First-principles data

When NbBiSb<sub>2</sub>Te<sub>6</sub> (C2/m) is calculated with r²SCAN+rVV10, the ΔE<sub>f</sub> is -0.20 eV/atom.